LiAg<sub>3</sub>H<sub>4</sub>F<sub>8</sub> (R-3m, rhombohedral) / SevenNet-l3i5 (machine-learned potential) / VRH shear modulus G: 6.64 GPa / Young's modulus (Voigt–Reuss–Hill average): 18.75 GPa / second-order elastic constant C<sub>11</sub>: 41.48 GPa / second-order elastic constant C<sub>12</sub>: 28.58 GPa / second-order elastic constant C<sub>13</sub>: 30.98 GPa / second-order elastic constant C<sub>33</sub>: 65.45 GPa
Zn<sub>2</sub>SiGeN<sub>4</sub> (Pc, monoclinic) / PET-MAD-S 1.6 (machine-learned potential) / VRH shear modulus G: 112.2 GPa / Young's modulus (Voigt–Reuss–Hill average): 281.5 GPa / highest Gamma-point phonon wavenumber of the calculated cell: 860.2 cm-1 / energy relative to the composition-weighted average of ZnGeN<sub>2</sub> and ZnSiN<sub>2</sub> in their Pna21 forms: 4.208 meV atom⁻¹
SnSiGe<sub>2</sub> (P-4m2, tetragonal) / DFT (LDA) / VRH shear modulus G: 46.94 GPa / Young's modulus (Voigt–Reuss–Hill average): 114.7 GPa / energy relative to the composition-weighted average of SiGe and SnGe in their F-43m forms: 39.49 meV atom⁻¹ / isotropic Poisson ratio (VRH): 0.222 / isotropic aggregate V<sub>P</sub>: 5.064 km s⁻¹ / S-wave velocity of the polycrystalline material: 3.028 km s⁻¹
Sn<sub>4</sub>GeSi<sub>3</sub> (Pmm2, orthorhombic) / DFT (PBEsol) / VRH shear modulus G: 29.85 GPa / Young's modulus (Voigt–Reuss–Hill average): 74.96 GPa / isotropic Poisson ratio (VRH): 0.256 / empirical Vickers hardness estimate: 4.507 GPa